strained cells' stresses (r2SCAN+rVV10) run on MgAg₂GeTe₄ in No. 121, temperature: 300, bands: hse06, carriers: holes, doping: 19 finished: longitudinal modulus, as AMSET was given it = 62 GPa
strained cells' stresses (r2SCAN+rVV10) run on ordered PtSn₀.₅Si₀.₅Se in No. 4, temperature: 900, bands: hse06, carriers: holes, doping: 19 finished: longitudinal modulus, as AMSET was given it = 224 GPa
strained cells' stresses (r2SCAN) run on Cu2WSe4 in I-42m, temperature: 600, bands: hse06, carriers: holes, doping: 19 finished: longitudinal modulus, as AMSET was given it = 40 GPa
strained cells' stresses (r2SCAN+rVV10) run on SnHgLi₂Te₄ in No. 121, temperature: 600, bands: hse06, carriers: electrons, doping: 19 finished: longitudinal modulus, as AMSET was given it = 43 GPa